cubic zinc nitride, Al interstitial defect | r2SCAN | change in total magnetic moment of the cell on adding one Al atom: 0.00 Bohr magnetons
Zr4N5 in C2/m, Al interstitial defect | r2SCAN | change in total magnetic moment of the cell on adding one Al atom: 0.00 Bohr magnetons
Nb3B2 in P4/mbm, Al interstitial defect | r2SCAN | change in total magnetic moment of the cell on adding one Al atom: 0.00 Bohr magnetons
TiGeSi in C2/c, interstitial Al | r2SCAN | change in total magnetic moment of the cell on adding one Al atom: 0.00 Bohr magnetons
ilmenite-type lithium niobate in R-3, Al interstitial defect | r2SCAN | change in total magnetic moment of the cell on adding one Al atom: 1 Bohr magnetons
SrNb4O6 in P4/mmm, Al interstitial defect | PBEsol | change in total magnetic moment of the cell on adding one Al atom: 0.00 Bohr magnetons
Sc5Si3 in P63/mcm, interstitial Al | r2SCAN | change in total magnetic moment of the cell on adding one Al atom: 0.00 Bohr magnetons
ZnZr8N4 in I4/m, interstitial Al | r2SCAN | change in total magnetic moment of the cell on adding one Al atom: 0.00 Bohr magnetons